First-principles data

| crystal | symmetry | system | functional | result |
|---|---|---|---|---|
| zirconium boride (ZrB2) | P6/mmm | lattice fixed to that of TaB2 | DFT (LDA) | electronic DOS in a window of about ±0.2 eV centered on the Fermi energy 0.098 states/eV per atom |
| ZrMoS4 | - | isolated sheet, biaxial strain ε∥ = +2% | DFT-PBEsol | electronic DOS in a window of about ±0.2 eV centered on the Fermi energy 0.616 states/eV per atom; E_strain 9.946 meV atom⁻¹; average in-plane stress σ2D (+ tensile, − compressive) 2.479 N/m |
| Fe6GaSn | P-6m2 | spins ferromagnetic | DFT-PBE | electronic DOS in a window of about ±0.2 eV centered on the Fermi energy 0.531 states/eV per atom; spin polarization P close to the Fermi level -23.84 %; largest atomic spin magnetic moment 2.168 μB |
| Sr2AuGaO4 | P4/mmm | - | PBE+D4 | electronic DOS in a window of about ±0.2 eV centered on the Fermi energy 0.145 states/eV per atom |
| Pt5PdGe2Si | Amm2 | - | DFT-PBE | electronic DOS in a window of about ±0.2 eV centered on the Fermi energy 0.212 states/eV per atom |
| 1T-PtSe2 | P-3m1 | - | rSCAN | electronic DOS in a window of about ±0.2 eV centered on the Fermi energy 0.205 states/eV per atom |
| Zr2CoNiIn | Cmmm | - | vdW-DF2 | electronic DOS in a window of about ±0.2 eV centered on the Fermi energy 0.696 states/eV per atom |
| LiC | P63/mmc | - | r2SCAN+D3(BJ) | electronic DOS in a window of about ±0.2 eV centered on the Fermi energy 0.413 states/eV per atom; total energy with respect to the Immm structure 2225 meV atom⁻¹ |